orthorhombic LiSrAs (Pnma, #62) was studied in r2SCAN, where its Li RMS displacement per axis at 298 K equals 0.137 Å, its Sr RMS displacement per axis at 298 K equals 0.104 Å and its As RMS displacement per axis at 298 K equals 0.094 Å.

Holes in SnS (P-1) was studied in r²SCAN+SOC (remark: The undoped crystal's own electrons and holes change the coefficient by 10 μV/K or more up to 10¹⁸ per cm³ at 900 K, and the second set's often at heavier doping and lower temperature too. Those values hang on the gap, and on giving electrons and holes the same relaxation time. r2SCAN usually makes a gap too narrow. HSE06 gives these bands a gap of 0.99 eV), where its thermopower at 600 K for a doping level of 1e+18 cm⁻³ equals 541 μV/K, its thermopower at 600 K for a doping level of 1e+19 cm⁻³ equals 347 μV/K, its thermopower at 600 K for a doping level of 1e+20 cm⁻³ equals 172 μV/K and its thermopower at 600 K for a doping level of 1e+21 cm⁻³ equals 55 μV/K.

Within r²SCAN+rVV10, vacancy-ordered double perovskite Cs2PdI6 is found to have an average phonon wavenumber of 78 cm-1, a Debye temperature θD from the average phonon frequency of 150 K, a maximum phonon gap of 52 cm-1, a zero-point energy of 14.5 meV atom⁻¹ and a mass-specific isochoric heat capacity at 298 K of 0.195 J/(g K).

Within r2SCAN, chalcopyrite AgAlS2 (I-42d, #122) is found to have a static dielectric constant ε0 of 7.6.

Within r2SCAN, orthorhombic Mg2OSe (Pmmn, #59) is found to have a Frohlich constant for electrons of 1.21, an electron polaron binding energy of 63 meV, an electron-polaron mass m_pol of 0.31 m_0, a Frohlich coupling strength for holes of 2.78, a polaron binding energy Ep (holes) of 148 meV and a mean LO phonon frequency ωLO of 51 meV.

Within r2SCAN, rhombohedral Mg4HgS5 (R3m, #160) is found to have a wavenumber ν̃ of the most intense IR line of 328 cm-1, an intensity of the strongest infrared line of 1121 km/mol, a sum of IR intensities of 3800 km/mol and a highest longitudinal-optic (LO) polar mode frequency of 422 cm-1.

tetragonal Zr2Pd2InBi (I-42d, #122) was studied in HSE06+SOC, where its carrier concentration n = p in the undoped material at 300 K equals 8e+14 per cm³, its carrier concentration n = p in the undoped material at 600 K equals 6e+17 per cm³ and its carrier concentration n = p in the undoped material at 900 K equals 7.4e+18 per cm³.

Within r2SCAN, tetragonal CdBeS2 (I-42d, #122) (remark: signs depend on the cell's orientation) is found to have a SHG tensor component d14 of 9.01 pm/V.

monoclinic Ca2Mn2O2SeS (Cm, #8) was studied in r2SCAN, where its average Ca vibrational frequency ωav equals 194 cm-1, its average Mn vibrational frequency ωav equals 178 cm-1, its average O vibrational frequency ωav equals 391 cm-1, its average Se vibrational frequency ωav equals 139 cm-1 and its average S vibrational frequency ωav equals 214 cm-1.

triclinic ordered Ag2Te0.75Se0.25 (P1, #1) was studied in r²SCAN+SOC (remark: The undoped crystal's own electrons and holes change the coefficient by 10 μV/K or more up to 10¹⁹ per cm³ at 600 K and up to 10²⁰ at 900 K, and the second set's often at heavier doping and lower temperature too. Those values, of which some even have their sign reversed, hang on the gap, and on giving electrons and holes the same relaxation time. r2SCAN usually makes a gap too narrow. HSE06 gives these bands a gap of 0.56 eV), where its Seebeck coefficient at zero doping and 300 K with 1/τ(E) ∝ DOS(E) equals -530 μV/K, its Seebeck coefficient at zero doping and 600 K with 1/τ(E) ∝ DOS(E) equals -280 μV/K and its Seebeck coefficient at zero doping and 900 K with 1/τ(E) ∝ DOS(E) equals -194 μV/K.

Within r2SCAN, monoclinic KH2PO3S (Cm, #8) (at 300 kelvin) is found to have a cubic anharmonicity of the forces at classical thermal amplitudes as a percentage of the harmonic term of 17, a percentage contribution of four-phonon processes to the scattering of heat-carrying phonons of 26 and a 100 × κC/(κP + κC) of 21.

Within r²SCAN+U+rVV10, CsNiI3 (P63/mmc) is found to have an average Cs vibrational frequency ωav of 45 cm-1, an average Ni vibrational frequency ωav of 133 cm-1 and an average I vibrational frequency ωav of 76 cm-1.

triclinic ZnGa2Te3Se (P1, #1) was studied in r2SCAN (remark: signs depend on the cell's orientation), where its SHG tensor component d12 equals -5.58 pm/V, its SHG tensor component d31 equals 4.75 pm/V, its SHG tensor component d23 equals -4.64 pm/V and its SHG tensor component d33 equals -0.07 pm/V.

Within r2SCAN, LiBC (P63/mmc) is found to have a Li RMS displacement per axis at 298 K of 0.099 Å, a B RMS displacement per axis at 298 K of 0.059 Å and a C RMS displacement per axis at 298 K of 0.062 Å.

Electrons in Ca3GeO (Pnma) was studied in HSE06+SOC, where its thermopower at 300 K for a doping level of 1e+18 cm⁻³ equals -369 μV/K, its thermopower at 300 K for a doping level of 1e+19 cm⁻³ equals -183 μV/K and its thermopower at 300 K for a doping level of 1e+20 cm⁻³ equals -62 μV/K.

cubic CaIn2O4 (Fd-3m, #227) (at 300 kelvin) was studied in r2SCAN, where its median mean free path of heat carriers equals 150 nm, its median speed of heat-carrying phonons equals 3.0 km s⁻¹ and its median relaxation time of heat-carrying phonons equals 37 ps.

monoclinic ordered Mg0.8Zn0.2O (C2/m, #12) (at 300 kelvin) was studied in r2SCAN, where its phonon thermal conductivity along the a axis equals 16 W m-1 K-1, its κL along b equals 21 W m-1 K-1 and its LTC along the c-axis equals 14 W m-1 K-1.

Within r²SCAN+rVV10, trigonal Zr5Te6 (P-3m1, #164) (at 600 kelvin) is found to have a median mean free path of heat carriers of 8.1 nm, a median speed of heat-carrying phonons of 2.1 km s⁻¹ and a median relaxation time of heat-carrying phonons of 3.2 ps.

The Ba 3d core level of BaNi4O8 (R-3m) (reference: barium, in space group 229) was studied in r2SCAN, where its electron binding energy with the valence band edge Ev taken as zero equals 779.52 eV, its core-level binding energy shift equals -0.98 eV, its ΔBE (initial-state contribution) equals -2.84 eV and its final-state screening contribution to the chemical shift equals 1.86 eV.

Within r²SCAN+U and HSE06, triclinic MgVSiO5 (P1, #1) (remark: signs depend on the cell's orientation) is found to have a d11 coefficient of -1.5 pC/N, a d12 coefficient of 3.2 pC/N, a d13 coefficient of -3.6 pC/N, a d14 coefficient of 4.1 pC/N, a d15 coefficient of 0.3 pC/N and a d16 coefficient of 5.0 pC/N.

Conduction electrons in orthorhombic Sr2Ta2O7 (Cmcm, #63) was studied in HSE06+SOC, where its thermopower at 900 K for a doping level of 1e+18 cm⁻³ equals -648 μV/K, its thermopower at 900 K for a doping level of 1e+19 cm⁻³ equals -450 μV/K, its thermopower at 900 K for a doping level of 1e+20 cm⁻³ equals -257 μV/K and its thermopower at 900 K for a doping level of 1e+21 cm⁻³ equals -110 μV/K.

triclinic Lu4Hf3O12 (P-1, #2) was studied in r2SCAN, where its implicit (volume expansion) part of the temperature derivative of the energy gap at 300 K equals -0.05 meV/K, its thermal-expansion term of the zero-point band-gap renormalisation equals -15 meV and its lattice-expansion term of the band-gap renormalisation at 300 K equals -22 meV.

Conduction electrons in hexagonal Li2Pd (P6/mmm, #191) was studied in r²SCAN+SOC (remark: The undoped crystal's own electrons and holes change the coefficient by 10 μV/K or more up to 10²¹ per cm³ at 300 K, up to 10²¹ at 600 K and up to 10²¹ at 900 K, and the second set's often at heavier doping and lower temperature too. Those values hang on the overlap, and on giving electrons and holes the same relaxation time. HSE06 gives these bands no gap), where its thermopower at 300 K for a doping level of 1e+18 cm⁻³ equals -3 μV/K, its thermopower at 300 K for a doping level of 1e+19 cm⁻³ equals -3 μV/K, its thermopower at 300 K for a doping level of 1e+20 cm⁻³ equals -3 μV/K and its thermopower at 300 K for a doping level of 1e+21 cm⁻³ equals -4 μV/K.

Within r2SCAN, Ba2CuGaS4 (P21/m) (at 300 K) is found to have a frequency at which the normalised accumulated lattice thermal conductivity reaches 50% of 38 cm-1 and a frequency at which the normalised accumulated lattice thermal conductivity reaches 90% of 139 cm-1.

Within r2SCAN, orthorhombic Ho2SiO4S (Pbcm, #57) (remark: without LO-TO splitting) is found to have a top zone-centre optical mode of 999 cm-1.

Conduction electrons in orthorhombic CaRh2B2 (Fddd, #70) was studied in HSE06+SOC, where its thermopower at 300 K for a doping level of 1e+18 cm⁻³ equals 3 μV/K, its thermopower at 300 K for a doping level of 1e+19 cm⁻³ equals 3 μV/K, its thermopower at 300 K for a doping level of 1e+20 cm⁻³ equals 2 μV/K and its thermopower at 300 K for a doping level of 1e+21 cm⁻³ equals 0 μV/K.

triclinic YPSe2S2 (P-1, #2) was studied in r²SCAN+rVV10 and r²SCAN, where its Frohlich constant for electrons equals 1.31, its electron polaron binding energy equals 38 meV, its electron-polaron mass m_pol equals 1.1 m_0 and its mean LO phonon frequency ωLO equals 28 meV.

rhombohedral Sr3HoRhO6 (R-3c, #167) was studied in r2SCAN (remark: without LO-TO splitting), where its top zone-centre optical mode equals 584 cm-1.

Within r2SCAN, kagome FeSn (P6/mmm, #191) is found to have a position of the strongest Raman peak of 145 cm-1.

P-type carriers in tetragonal TaP (I4_1md, #109) was studied in HSE06+SOC, where its maximum S²σ/τ at 300 K equals 8.0 ×10¹⁰ W/(m K² s), its maximum S²σ/τ at 600 K equals 17 ×10¹⁰ W/(m K² s) and its maximum S²σ/τ at 900 K equals 32 ×10¹⁰ W/(m K² s).

Within PBEsol+SOC, Ta6RhIr (Pm-3) is found to have a superconducting Tc (mu* = 0.10) of 0.00 K and a superconducting Tc (mu* = 0.16) of 0.00 K.

Within r²SCAN+SOC, p-type carriers in tetragonal BaAg2SiSe4 (I-42m, #121) (remark: The undoped crystal's own electrons and holes change the coefficient by 10 μV/K or more up to 10¹⁸ per cm³ at 900 K, and the second set's often at heavier doping and lower temperature too. Those values hang on the gap, and on giving electrons and holes the same relaxation time. r2SCAN usually makes a gap too narrow. HSE06 gives these bands a gap of 1.21 eV) is found to have a thermopower at 600 K for a doping level of 1e+18 cm⁻³ of 480 μV/K, a thermopower at 600 K for a doping level of 1e+19 cm⁻³ of 286 μV/K and a thermopower at 600 K for a doping level of 1e+20 cm⁻³ of 117 μV/K.